With DFT-r2SCAN, we obtain for chlorine atom replacing nickel at the Σ3 [1-10](112) symmetric tilt grain boundary in NiAl of CsCl type (Γ = 1/0.80 atoms/nm²) (remark: not checked against measurements) a minimum segregation energy over all sites, relative to a substitutional site in bulk NiAl (negative if bound) of -0.62 eV.